Q: What does RPBE//rev-vdW-DF2 give for Rh(CH2CHCH2) adsorbed on Al/Rh-terminated RhAl(110) precovered with 3.0 Cl per nm² (1.01 nm² cell) (remark: the same calculation in rev-vdW-DF2 missed its lab check on clean surfaces; the layer rearranges into a higher form than its reference, and a lower one may exist)?
A: The formation energy relative to Rh(s), CH4(g) and H2(g) is 3.67 eV and the ΔE_ads relative to the clean surface (positive = weaker adsorption) is 0.13 eV.